DFT results

r²SCAN+rVV10 gives wz-GaN:Zn,Zr with 4.17% Zn and 4.17% Zr as percentages of all cation sites (single-domain, fully relaxed Ga₄₄Zn₂Zr₂N₄₈ supercell, one special quasi-random structure) (remark: this method missed its lab check) a piezoelectric constant d33 of 3.4 pm/V, a piezoelectric constant d31 of -1.7 pm/V, a piezoelectric constant d15 of -3.4 pm/V and a piezoelectric constant d33,f of a clamped film (along c) of 2.47 pm/V.

DFT-LDA gives wurtzite AlN with 8.33% Y on the cation sublattice, the Y atoms occupying only every other basal plane (monodomain state, Al₄₄Y₄N₄₈ cell at its equilibrium lattice parameters) (remark: the same calculation in r2SCAN+rVV10 missed its lab check) a piezoelectric constant d33 of 7.7 pm/V, a piezoelectric constant d31 of -3.2 pm/V, a piezoelectric constant d15 of -4.0 pm/V and a piezoelectric constant d33,f of a clamped film (along c) of 5.36 pm/V.

DFT-LDA gives Pca2₁ Hf₀.₅Zr₀.₅O₂ with 18.8% Dy on cation sites, compensated by vacancies on 4.69% of O sites (mechanically free, single Hf₁₃Zr₁₃Dy₆O₆₁ SQS, monodomain, long axis as 1, polarization as 3, sign of P taken from the fluorite reference) (remark: not checked against measurements; the polar phase is strongly distorted; a more distorted form of the stress-free polar phase is lower; uncertain, as one strain is very soft; functionals disagree widely) a piezoelectric constant d33 of -2.5 pm/V.

HSE06 hybrid DFT gives wurtzite ZnO doped with 33.3% Be on the cation sites (single-domain, fully relaxed Zn₃₂Be₁₆O₄₈ supercell, one special quasi-random structure) (remark: the same calculation in r2SCAN+rVV10 missed its lab check) a piezoelectric constant d33 of 6.5 pm/V, a piezoelectric constant d31 of -3.5 pm/V, a piezoelectric constant d15 of -5.7 pm/V and a piezoelectric constant d33,f of a clamped film (along c) of 3.61 pm/V.